Computed values

r2SCAN+rVV10 gives HfCp(NMe2)3 adsorbed on bare RuAl(110) (molecular adsorbate, areal density 1.00 nm⁻²) (remark: partly dissociated, with a bond stretched by over 18%; at best metastable, as a reacted form is lower in r2SCAN+rVV10) a min. d(Hf–Al), adsorbate Hf to surface Al of 2.94 Å, a min. d(Hf–Ru), adsorbate Hf to surface Ru of 2.86 Å, a min. d(N–Ru), adsorbate N to surface Ru of 2.22 Å, a min. d(C–Ru), adsorbate C to surface Ru of 2.18 Å, a min. d(H–Ru), adsorbate H to surface Ru of 2.07 Å and a maximum change in Hf–C bond length upon adsorption of 2.084 Å.